Calculated properties

Crystal  Symmetry  System  Theory  Remark  Total spin-up minus spin-down population of the Ga atoms [electrons]  Total spin-up minus spin-down population of the In atoms [electrons]  Total spin-up minus spin-down population of the N atoms [electrons]  Total spin-up minus spin-down population of the O atoms [electrons]  Total spin-up minus spin-down population of the Zn atoms [electrons]
InGaZnO4  P2/m  N on O's site next to a vacancy of O, Ga and Zn ordered in rows, charge 0, spin 1/2, on the O site with 2 Ga and 2 Zn at a mean 1.99 Å and the O site with 2 Ga and 2 Zn at a mean 2.03 Å, about C1 symmetry  r2SCAN on HSE06 geometries  this charge is never the stable one  0.31  0.03  0.06  0.37  0.23